DFT results

Within r²SCAN, Ga1 Ge3 Pd4 Y2 (No. 21) is found to have a lattice parameter a of 5.949 Å, a unit-cell edge length b of 5.955 Å and a unit-cell edge length c of 10.29 Å.